Compound  System  Theory  Remark  Result
Cu interstitial at the interface between Ge and the Si(110) substrate  1.59 × 10¹⁴ atoms per square centimeter  r²SCAN  another sort of site lies lower  segregation energy (from the interior of Si) 0.03 eV; segregation energy (from the interior of Ge) -0.45 eV; partition energy (inside Ge less inside Si) 0.48 eV
NiSi(010)/Si(001) contact with N dopant atoms on interfacial Si sites  0.84 × 10¹⁴ atoms per square centimeter  r²SCAN  another sort of site lies lower; a nearly equal site gives another shift; an idealized interface; this method failed its lab check  segregation energy (from the interior of Si) -2.13 eV; segregation energy (from the interior of NiSi) -3.35 eV; shift of the electron barrier (doped less clean) 0.06 eV
interstitial chlorine segregated at the NiSi(101)/Si(111) interface  0.97 × 10¹⁴ atoms per square centimeter  r²SCAN  another sort of site lies lower; an idealized interface; this method failed its lab check  segregation energy (from the interior of Si) -2.48 eV; segregation energy (from the interior of NiSi) -3.46 eV; shift of the electron barrier (doped less clean) 0.11 eV
Co in place of Ni at the interface of NiSi(101) on Si(111)  0.97×10¹⁴ per cm²  r²SCAN  an idealized interface; this method failed its lab check  segregation energy (from the interior of NiSi) -0.18 eV; shift of the electron barrier (doped less clean) 0.02 eV
Se substituting for As or P at the In$_{0.5}$Ga$_{0.5}$P/GaAs(001) interface  1.56 × 10¹⁴ atoms per square centimeter  HSE06  -  segregation energy (from the interior of GaAs) -0.11 eV; segregation energy (from the interior of In0.5Ga0.5P) 0.01 eV; partition energy (inside In0.5Ga0.5P less inside GaAs) -0.12 eV
Si/Si$_{0.75}$Ge$_{0.25}$(001) heterostructure with Sb replacing an interfacial Ge or Si atom  1.66 × 10¹⁴ atoms per square centimeter  HSE06  the alloy is an ordered stand-in  segregation energy (from the interior of Si0.75Ge0.25) 0.00 eV; segregation energy (from the interior of Si) -0.01 eV; partition energy (inside Si less inside Si0.75Ge0.25) 0.01 eV
S in place of Ge or Si at the interface of Si0.75Ge0.25 on Si(001)  1.69×10¹⁴ per cm²  r²SCAN  the alloy is an ordered stand-in  segregation energy (from the interior of Si) -0.06 eV; segregation energy (from the interior of Si0.75Ge0.25) 0.01 eV; partition energy (inside Si0.75Ge0.25 less inside Si) -0.08 eV
substitutional N at the SiO$_{2}$/Si(111) interface, Si site, abrupt interface model  1.95 × 10¹⁴ atoms per square centimeter  r²SCAN  another sort of site lies lower; an idealized interface; this method failed its lab check  segregation energy (from the interior of Si) -1.05 eV
Cl in an interstitial site at the interface of a CoSi$_{2}$(001) film with a Si$_{0.5}$Ge$_{0.5}$(001) substrate  1.62 × 10¹⁴ atoms per square centimeter  r²SCAN  the contact is strongly strained; a lone dopant may differ; an idealized interface; this method failed its lab check  segregation energy (from the interior of Si0.5Ge0.5) -1.33 eV; segregation energy (from the interior of CoSi2) -2.50 eV; partition energy (inside CoSi2 less inside Si0.5Ge0.5) 1.17 eV
In in place of Si at the interface of NiSi2(001) on Si(001)  0.84×10¹⁴ per cm²  r²SCAN  an idealized interface; this method failed its lab check  segregation energy (from the interior of Si) -0.81 eV; segregation energy (from the interior of NiSi2) -0.22 eV; shift of the electron barrier (doped less clean) 0.00 eV
Sb in place of Si at the interface of ScSi(010) on Si(001)  0.42×10¹⁴ per cm²  r²SCAN  an idealized interface; this method failed its lab check  segregation energy (from the interior of Si) -0.77 eV; segregation energy (from the interior of ScSi) -0.04 eV
aluminum substituted for germanium or silicon at the interface of Si$_{0.75}$Ge$_{0.25}$ grown on Si(001)  1.69 × 10¹⁴ atoms per square centimeter  HSE06  the alloy is an ordered stand-in  segregation energy (from the interior of Si) -0.19 eV; segregation energy (from the interior of Si0.75Ge0.25) 0.04 eV; partition energy (inside Si0.75Ge0.25 less inside Si) -0.23 eV
bismuth replacing silicon at the sevenfold interface between CoSi$_{2}$(001) and Si(001)  0.84 × 10¹⁴ atoms per square centimeter  r²SCAN  the contact is strongly strained; the reference site may not be converged; an idealized interface; this method failed its lab check  segregation energy (from the interior of Si) -0.60 eV; segregation energy (from the interior of CoSi2) -1.92 eV
H as an interstitial at the interface of Au(001) on InP(001)  1.43×10¹⁴ per cm²  r²SCAN  an idealized interface; this method failed its lab check on Si and Ge  segregation energy (from the interior of InP) -1.39 eV; segregation energy (from the interior of Au) -0.62 eV; partition energy (inside Au less inside InP) -0.77 eV; shift of the electron barrier (doped less clean) -0.06 eV
Si in place of Al or In at the interface of In0.5Al0.5As on InP(001)  1.43×10¹⁴ per cm²  HSE06  -  segregation energy (from the interior of InP) -0.06 eV; segregation energy (from the interior of In0.5Al0.5As) -0.22 eV; partition energy (inside In0.5Al0.5As less inside InP) 0.16 eV
Pd(001)/GaAs(001) interface with C on the As site  1.56 × 10¹⁴ atoms per square centimeter  r²SCAN  the reference site may not be converged; an idealized interface; this method failed its lab check on Si and Ge  segregation energy (from the interior of GaAs) -0.73 eV
Pt in place of Ni at the interface of NiSi0.5Ge0.5(010) on Si0.5Ge0.5(001)  1.62×10¹⁴ per cm²  r²SCAN  an idealized interface; this method failed its lab check  segregation energy (from the interior of NiSi0.5Ge0.5) -0.37 eV; shift of the electron barrier (doped less clean) -0.03 eV
P in place of N at the interface of Al0.25Ga0.75N on GaN(0001)  2.85×10¹⁴ per cm²  HSE06  -  segregation energy (from the interior of GaN) -0.02 eV; segregation energy (from the interior of Al0.25Ga0.75N) -0.31 eV; partition energy (inside Al0.25Ga0.75N less inside GaN) 0.29 eV; shift of the band offsets (Al0.25Ga0.75N less GaN) -0.20 eV
TiSi(001)/Si(111) contact with Ge dopant atoms on interfacial Si sites  1.95 × 10¹⁴ atoms per square centimeter  HSE06  the contact is strongly strained; an idealized interface; the same calculation in r2SCAN failed its lab check  segregation energy (from the interior of Si) -0.09 eV; segregation energy (from the interior of TiSi) -0.31 eV; partition energy (inside TiSi less inside Si) 0.22 eV
Au(001)/InP(001) interface with O on the P site  1.43 × 10¹⁴ atoms per square centimeter  r²SCAN  an idealized interface; this method failed its lab check on Si and Ge  segregation energy (from the interior of InP) -0.61 eV; shift of the electron barrier (doped less clean) -0.17 eV
Y substituting for Ni at the NiSi(100)/Si(111) interface  1.3 × 10¹⁴ atoms per square centimeter  HSE06  another sort of site lies lower; the contact is strongly strained; a lone dopant may differ; an idealized interface; the same calculation in r2SCAN failed its lab check  segregation energy (from the interior of NiSi) -1.89 eV
GaP/Si(001) heterojunction with In replacing an interfacial Si atom  1.69 × 10¹⁴ atoms per square centimeter  HSE06  -  segregation energy (from the interior of Si) -0.91 eV
C_Si substitutional impurity at the NiSi$_{2}$(001)∥Si(001) interface  0.84 × 10¹⁴ atoms per square centimeter  r²SCAN  another sort of site lies lower; an idealized interface; this method failed its lab check  segregation energy (from the interior of Si) -0.09 eV; segregation energy (from the interior of NiSi2) -2.55 eV; shift of the electron barrier (doped less clean) 0.05 eV
Er$_{3}$Si$_{5}$(0001)/Si(111) contact with S dopant atoms on interfacial Si sites  1.3 × 10¹⁴ atoms per square centimeter  HSE06  a lone dopant may differ; an idealized interface; the same calculation in r2SCAN failed its lab check  segregation energy (from the interior of Si) -2.16 eV; segregation energy (from the interior of Er3Si5) 0.62 eV; partition energy (inside Er3Si5 less inside Si) -2.78 eV